DFT results

* reaction cyclo[C(CH3)N(CH3)SiH2N(CH3)]* → SiH2N(C(CH3)(NCH3))(CH3)* on Ni/Si-terminated NiSi(010) (axes b < a < c): rev-vdW-DF2 stretched Si-N bond length in the TS geometry (bond breaking) 2.67 Å, magnitude of the TS imaginary frequency with the slab atoms held fixed 40 cm-1, total net Bader charge of the adsorbed species in the TS geometry -1.01 e, ΔE_ZPE‡ for the forward reaction -0.04 eV